Calculated properties

Within LDA, TaNb2MoAs4 (P1) (remark: doubtful: it includes the strain energy of another functional's geometry) is found to have an E_mix (ref. NbMoAs2 and TaNbAs2, both Pc) of 1.007 meV atom⁻¹.